HSE06 on r2SCAN geometries predicts that an In atom (neighbours O at 2.16, 2.17, 2.18, 2.18 and 2.24 Å; nearest metal Ga at 2.87 Å; 2.14 Å from the defect) at an O vacancy (charge +1; the missing O was bonded to 3 In and 1 Ga; nearest metals In at 1.5 Å, In at 2.1 Å, In at 2.4 Å, Ga at 2.8 Å and In at 3.6 Å) in a-InGaZnO4 model prepared by cooling at 270 K/ps (remark: a learned potential made the glass; this form is never the stable one in HSE06) has a net s spin on the atom (in its PAW sphere) of 0.075 electrons, a net p spin on the atom (in its PAW sphere) of 0.054 electrons and a net d spin on the atom (in its PAW sphere) of 0.009 electrons.
r2SCAN on r2SCAN+rVV10 geometries gives a surface Al atom (bonded to 6 Ni and 4 Al, and to O of the adsorbate; 0.1 Å above the adsorbate-free surface's top heavy atom) beside intact adsorbed H2O2 on bare NiAl(110) (coverage 1.08 per nm²) (remark: at best metastable, as a reacted form is lower) a Bader charge of Al (ground state) of 1.75 e and a Bader charge of Al (with the core hole, counting its charge) of 0.30 e.
DFT-LDA predicts that polar Pca2₁ HfO2 with cation-site fractions of 6.25% Al and 6.25% V (mechanically free, single Hf28Al2V2O64 SQS, monodomain, long axis as 1, polarization as 3, sign of P taken from the fluorite reference) (remark: not checked against measurements) has an elastic constant C44 of 83 GPa, an elastic constant C55 of 76 GPa and an elastic constant C66 of 117 GPa.
scalar-relativistic r2SCAN gives a single gas-phase pair of neutral Mn and Ta atoms (lowest electronic state found, unrestricted calculation) an expectation value of S² (0.3 Å apart) of 2.01, an expectation value of S² (0.35 Å apart) of 6.01, an expectation value of S² (0.4 Å apart) of 6.01, an expectation value of S² (0.45 Å apart) of 2.01, an expectation value of S² (0.5 Å apart) of 2.02 and an expectation value of S² (0.6 Å apart) of 2.01.
transition-state theory with Eckart tunneling on PW6B95-D3(BJ)//ωB97X-D3(BJ) predicts that the bimolecular gas-phase addition step SiH4 + WOF4 → WH(SiH3O)F4 (remark: not checked against measurements; may be far slower at low pressure) has a log10 of the rate constant in cm³ molecule⁻¹ s⁻¹ (100 °C, high-pressure limit) of -27.6, a log10 of the rate constant in cm³ molecule⁻¹ s⁻¹ (200 °C, high-pressure limit) of -24.5, a log10 of the rate constant in cm³ molecule⁻¹ s⁻¹ (300 °C, high-pressure limit) of -22.4 and a log10 of the rate constant in cm³ molecule⁻¹ s⁻¹ (400 °C, high-pressure limit) of -20.9.
HSE06 hybrid DFT predicts that Hg on Hf's site in monoclinic HfO2 (space group P21/c) (in its lowest form at each charge) (remark: the supercell may bias an open shell's anisotropy; not checked against measurements) has a transition level above the valence band top at a hydrostatic volume change of -1.5% (-1/-2) of 1.467 eV, a transition level above the valence band top at -2% biaxial strain in the (001) plane (-1/-2) of 1.585 eV, a transition level above the valence band top at -1% strain under uniaxial stress along [100] (-1/-2) of 1.452 eV and a transition level above the valence band top at +1% strain under uniaxial stress along [100] (-1/-2) of 1.390 eV.
transition-state theory on r2SCAN+rVV10 predicts that the reaction [C2H3O2]* + Hf(NO3)4 → NO3* + [C2H3O2]Hf(NO3)3 at a full inhibitor layer of acetic acid (bound by AcOH + NH2* → C2H3O2* + NH3; 4.3 per nm²) on a-Si3N4 slab terminated by NH2 (4.3 nm⁻²) and NH (4.3 nm⁻²) (cell footprint 1.16 nm², gas pressure set to 10 Pa) (remark: not checked against measurements; from a constrained structure, not a true saddle; its edge-sharing tetrahedra may be unusually reactive; one patch of a glass that a learned potential made; the slab has a lower form; with estimated vibrations) has a log10 of the net rate per site in s⁻¹, ignoring competing reactions (150 °C) of -21.1, a log10 of the net rate per site in s⁻¹, ignoring competing reactions (250 °C) of -17.7 and a log10 of the net rate per site in s⁻¹, ignoring competing reactions (350 °C) of -15.5.
r2SCAN+rVV10 gives one He atom in glassy Zr2Al2O7 (static geometry at the minimum-energy site of one simulation cell, centre 2.19 Å from the closest atom of the guest-free glass, closest contact He···O = 2.30 Å) (remark: a learned potential made the glass) a Bader charge of He of -0.04 e, a largest displacement of an atom of the glass of 0.16 Å and a strain energy of the glass of 0.07 eV.
r2SCAN+rVV10 predicts that an isolated Co adatom on one Pt layer pseudomorphic with Ru(0001) (remark: not checked against measurements; the added element's arrangement is assumed) has a hopping diffusion barrier in the easiest direction of 0.089 eV.
LDA on r2SCAN+rVV10 geometries gives Nb in place of Hf at the 180° domain wall on (100) in polar orthorhombic (Pca21) HfO2 (with the tetragonal pattern kept and the polar layers in register, charge +1, defect at (0, 0, 0) of the non-polar parent's cell, one defect per 51 Å² of wall) (remark: not checked against measurements; uncorrected for its images' field, which can attract the wall) a size of its energy difference between the two domains of 0.003 eV.
RPBE on r2SCAN geometries predicts that dissolved Ru in Nb2N (space group P-31m) (rich limits set by the pure elements or spontaneous vacancies, ignoring other compounds) (remark: not checked against measurements; a lower, disordered structure isn't counted; this route is in doubt) has an equilibrium activation energy of diffusion as an interstitial, from its most stable site (Nb-rich) of 4.23 eV and an equilibrium activation energy of diffusion as an interstitial, from its most stable site (N-rich) of 5.45 eV.
HSE06 ΔSCF on r2SCAN+rVV10 geometries predicts that an N atom (in C2H6N; bonded to 2 C, and to Si of the surface) of reacted ZrCp(NMe2)3 (split into C9H17N2Zr (on O) and C2H6N (on Si)) on dried amorphous SiO2 surface with strained, exposed Si and a free OH density of 1.4 nm⁻² (coverage = 0.69/nm2) (remark: its lab check passed, but had no case like this; one small patch, and a learned potential made the glass; the surface is metastable, as it has a lower form; other products may be lower) has a core-level N 1s binding energy (from the vacuum level of the adsorbate-free surface, calibrated to one measured line) of 404.22 eV.
HSE06 hybrid DFT gives wurtzite Al0.67Sc0.33N with Ti on 8.33% of the cation sites and C on 8.33% of the anion sites (stress-free, one quasi-random Al28Sc16Ti4C4N44 cell, single domain) (remark: the same calculation in r2SCAN+rVV10 missed its lab check) a piezoelectric constant d33 of 32.1 pm/V, a piezoelectric constant d31 of -11.0 pm/V, a piezoelectric constant d15 of -1.5 pm/V and a piezoelectric constant d33,f of a clamped film (along c) of 15.87 pm/V.
optB88-vdW//rev-vdW-DF2 gives the surface reaction cyclo[C(CH2CH3)(SiCl)CHCHCHCH](ads) → EtCp(ads) + SiCl(ads) on Si-terminated IrSi(011) (b < a < c setting) (remark: not checked against measurements) a reaction energy (each species adsorbed separately) of 0.12 eV.
B2GP-PLYP-D3(BJ)//ωB97X-D3(BJ) predicts that gaseous YF2 (name: yttrium difluoride) (remark: this method's mean absolute error is over its lab check's limit) has an adiabatic ionization energy of 6.52 eV.
optB88-vdW//rev-vdW-DF2 gives W(CH3C(CH2)(CH3)N)((CH3)3CN) adsorbed on Si-terminated tetragonal WSi2(112) (remark: the same calculation in rev-vdW-DF2 missed its lab check) a formation energy (against W(s), CH4(g), NH3(g) and H2(g)) of 3.66 eV.